Computed values

With r2SCAN meta-GGA, we obtain for Ti5Zn [Cmmm] a log moment slope with log volume of 1.63 and a hydrostatic bulk modulus of 108 GPa.
Calculations on ScHfCo<sub>2</sub> [Fm-3m] with r2SCAN meta-GGA yield a log moment slope with log volume of 1.76 and a hydrostatic bulk modulus of 131 GPa.
Calculations on Ti<sub>2</sub>Zn<sub>3</sub> [I4/mmm] with r2SCAN meta-GGA yield a log moment slope with log volume of 0.85 and a hydrostatic bulk modulus of 112 GPa.
Calculations on TaNb<sub>2</sub>Se<sub>4</sub> [C2/m] with r2SCAN meta-GGA yield a log moment slope with log volume of 4.32 and a hydrostatic bulk modulus of 92.8 GPa.
Calculations on Sc<sub>2</sub>Fe<sub>3</sub>Ru [P6<sub>3</sub>/mmc] with r2SCAN meta-GGA yield a log moment slope with log volume of 0.92 and a hydrostatic bulk modulus of 136 GPa.
Experimentally, Cr2GaC (P63/mmc) has a bulk modulus of 188 GPa (MAX phase). Calculations on Cr2GaC [P63/mmc] with r2SCAN meta-GGA yield a log moment slope with log volume of 1.25 and a hydrostatic bulk modulus of 147 GPa.
Calculations on V5Ni [Cmmm] with r2SCAN meta-GGA yield a log moment slope with log volume of 10.5 and a hydrostatic bulk modulus of 180 GPa.
With r2SCAN meta-GGA, we obtain for CoPtAl<sub>2</sub> [Fm-3m] a log moment slope with log volume of 0.88 and a hydrostatic bulk modulus of 182 GPa.
Calculations on ScV3Ru4 [P4/mmm] with r2SCAN meta-GGA yield a log moment slope with log volume of 4.88 and a hydrostatic bulk modulus of 212 GPa.
Calculations on MoPd<sub>6</sub>In [P4/mmm] with r2SCAN meta-GGA yield a log moment slope with log volume of 1.87 and a hydrostatic bulk modulus of 183 GPa.
Calculations on Sc<sub>2</sub>Zr [C2/m] with r2SCAN meta-GGA yield a log moment slope with log volume of 0.48 and a hydrostatic bulk modulus of 66.8 GPa.
Calculations on MnBPO [Pmc2<sub>1</sub>] with r2SCAN meta-GGA yield a log moment slope with log volume of 0.29 and a hydrostatic bulk modulus of 72.4 GPa.